First-principles data

iron(III) fluoride (Pmma, No. 51)
functional: HSE
net magnetization: 0.00 μ_B/atom

InMoN2 (P63/mmc)
functional: r²SCAN
net magnetization: 0.00 μ_B/atom

HfPdBi$_{2}$O$_{6}$ (P2$_{1}$/c, No. 14)
functional: r²SCAN
net magnetization: 0.00 μ_B/atom

SnZr$_{2}$O$_{6}$ (P321, No. 150)
functional: r2SCAN+rVV10
net magnetization: 0.00 μ_B/atom

TcTi$_{5}$La$_{4}$O$_{18}$ (P$\bar{3}$, No. 147)
functional: HSE
net magnetization: 0.00 μ_B/atom

VPt2Sb3 (Imm2)
functional: r2SCAN+rVV10
net magnetization: 0.03 μ_B/atom

Pt$_{2}$K$_{4}$Rb$_{5}$C$_{4}$I$_{5}$ (C2, No. 5)
functional: r2SCAN+rVV10
net magnetization: 0.00 μ_B/atom

Sc$_{3}$B (R$\bar{3}$m, No. 166)
functional: r²SCAN
remark: the magnetic order is undecided
net magnetization: 0.31 μ_B/atom